## (110) Hf₂NiAg₃ surface in P4mm, tetragonal, d_slab = 9.7 Å
r²SCAN results
calculated band gap: 0.00 eV

## (010) Mg₂RhNiSb₂ surface in Ibam, orthorhombic, d_slab = 6.2 Å
r²SCAN results
calculated band gap: 0.00 eV